phosphoric acid (#146)
functional: CCSD(T) on pairs of molecules (with Hartree-Fock, MP2 and D4 for the rest)
lattice energy from coupled cluster with singles, doubles and perturbative triples: 135 kJ/mol

selenium oxydifluoride (#29)
functional: CCSD(T) on pairs of molecules (with Hartree-Fock, MP2 and D4 for the rest)
lattice energy from coupled cluster with singles, doubles and perturbative triples: 67.4 kJ/mol